Calculations on triclinic Rb$_{2}$Sb$_{2}$STe$_{3}$ in P1 with TASK (remark: doubtful) yield a hole effective mass (harmonic mean over directions) of 1.975 m₀.
With AM05, we obtain for tetragonal magnesium cadmium tin telluride MgCd$_{2}$Sn$_{2}$Te$_{5}$ in I$\bar{4}$m2 (remark: doubtful: the gap is so narrow that the bands may be inverted) a hole effective mass (harmonic mean over directions) of 0.570 m₀.
With PBEsol, we obtain for monoclinic Pb$_{2}$CaSrTeSeS$_{2}$ in Pm a hole effective mass (harmonic mean over directions) of 0.341 m₀, a Voigt–Reuss–Hill shear modulus of 27.16 GPa, a Young's modulus (Voigt–Reuss–Hill average) of 68.68 GPa, a highest Gamma-point phonon wavenumber of the calculated cell of 212.5 cm-1, an E$_{mix}$ (ref. SrCaPb$_{2}$TeS$_{3}$ and SrCaPb$_{2}$TeSe$_{3}$, both Pm) of -9.945 meV atom⁻¹ and a ν (Hill average) of 0.264.
Calculations on Cd2Zn6S5Se3 in P3m1 with LMBJ yield a hole effective mass (harmonic mean over directions) of 0.612 m₀.
Calculations on GaAsO4 in F-43m with PBEsol (remark: doubtful) yield a hole effective mass (harmonic mean over directions) of 2.236 m₀.
Calculations on RbK2TlBr4 in P2/m with PBEsol (remark: doubtful) yield a hole effective mass (harmonic mean over directions) of 1.608 m₀.
Calculations on orthorhombic Ba$_{4}$SeTe$_{3}$ in Pmmm with r2SCAN+D4 yield a hole effective mass (harmonic mean over directions) of 0.470 m₀.
With r2SCAN+rVV10, we obtain for orthorhombic barium platinum oxide Ba$_{2}$PtO$_{4}$ in Pbam a hole effective mass (harmonic mean over directions) of 2.369 m₀.
Calculations on CsZnInBr4Cl2 in C2 with LDA (remark: doubtful) yield a hole effective mass (harmonic mean over directions) of 1.504 m₀.
With PBEsol+SOC, we obtain for cubic Rb$_{2}$PoCl$_{6}$ in Fm$\bar{3}$m a hole effective mass (harmonic mean over directions) of 2.040 m₀, a Voigt–Reuss–Hill shear modulus of 6.13 GPa, a Young's modulus (Voigt–Reuss–Hill average) of 15.73 GPa, a c$_{11}$ of 18.63 GPa and a c$_{12}$ of 8.72 GPa.
Calculations on monoclinic barium strontium calcium sulfide Ba$_{3}$SrCa$_{2}$S$_{6}$ in Cm with r2SCAN yield a hole effective mass (harmonic mean over directions) of 0.651 m₀, a highest Gamma-point phonon wavenumber of the calculated cell of 279.0 cm-1 and an E$_{mix}$ (ref. Ba$_{2}$CaS$_{3}$ and Sr$_{2}$CaS$_{3}$, both P$\bar{3}$m1) of 7.389 meV atom⁻¹.
Calculations on rhombohedral lead magnesium sulfide Pb$_{4}$MgS$_{5}$ in R$\bar{3}$m with LDA (remark: doubtful: the gap is so narrow that the bands may be inverted) yield a hole effective mass (harmonic mean over directions) of 0.162 m₀.
With PBEsol, we obtain for cubic Rb$_{3}$SbSe$_{4}$ in I$\bar{4}$3m a hole effective mass (harmonic mean over directions) of 1.506 m₀, a c$_{11}$ of 29.46 GPa, a c$_{12}$ of 5.09 GPa and a c$_{44}$ of -1.53 GPa.
With PBEsol, we obtain for monoclinic potassium sodium nitride KNa$_{2}$N$_{9}$ in C2/m a hole effective mass (harmonic mean over directions) of 2.314 m₀, a Voigt–Reuss–Hill shear modulus of 5.90 GPa, a Young's modulus (Voigt–Reuss–Hill average) of 16.28 GPa, a highest Gamma-point phonon wavenumber of the calculated cell of 2161 cm-1, an E$_{mix}$ (ref. KN$_{3}$ and NaN$_{3}$, both R$\bar{3}$m) of 4.088 meV atom⁻¹ and a ν (Hill average) of 0.379.
Calculations on tetragonal Al$_{2}$CuSbSe$_{2}$ in I$\bar{4}$m2 with TASK yield a hole effective mass (harmonic mean over directions) of 0.457 m₀.
Calculations on Sc3H2FBr3I3 in Cm with r2SCAN+D3(BJ) (remark: doubtful) yield a hole effective mass (harmonic mean over directions) of 0.861 m₀.
Calculations on BeCd4SeTe4 in Imm2 with AK13 yield a hole effective mass (harmonic mean over directions) of 0.374 m₀.
With r2SCAN, we obtain for tetragonal CuFr$_{5}$O$_{2}$S in P4/mmm (remark: doubtful) a hole effective mass (harmonic mean over directions) of 2.341 m₀.
With rVV10, we obtain for hexagonal gallium aluminum sulfide GaAlS$_{2}$ in P$\bar{6}$m2 a hole effective mass (harmonic mean over directions) of 0.453 m₀, a Voigt–Reuss–Hill shear modulus of 20.77 GPa, a Young's modulus (Voigt–Reuss–Hill average) of 52.33 GPa, a c$_{11}$ of 108.5 GPa and a c$_{12}$ of 30.24 GPa.
With r2SCAN+rVV10, we obtain for cubic strontium yttrate (SrY$_{2}$O$_{4}$) in Fd$\bar{3}$m a hole effective mass (harmonic mean over directions) of 1.514 m₀.
Calculations on rhombohedral NbCu$_{3}$Se$_{3}$Te in R3m with MGGAC yield a hole effective mass (harmonic mean over directions) of 0.604 m₀.
With LAK, we obtain for SnGe3RuP4 in P1 a hole effective mass (harmonic mean over directions) of 1.153 m₀.
With r2SCAN, we obtain for cubic cesium potassium sulfide CsKS in F$\bar{4}$3m (remark: doubtful) a hole effective mass (harmonic mean over directions) of 2.467 m₀.
With PBEsol, we obtain for Si3CN4 in Pm a hole effective mass (harmonic mean over directions) of 0.585 m₀, a Voigt–Reuss–Hill shear modulus of 98.92 GPa, a Young's modulus (Voigt–Reuss–Hill average) of 241.9 GPa, a highest Gamma-point phonon wavenumber of the calculated cell of 1072 cm-1, an E$_{mix}$ (ref. CN and SiN, both Pnnm) of 180.9 meV atom⁻¹ and a ν (Hill average) of 0.223.